Calculated properties

We ran rigid-ion Morse (force field) on SnGe3O8 (R-3) (remark: doubtful: the cell and its end members may not have kept one structure) and found that its enthalpy of mixing ΔH_mix from the Pa-3 end members SnO2 and GeO2 is -40.38 meV per atom.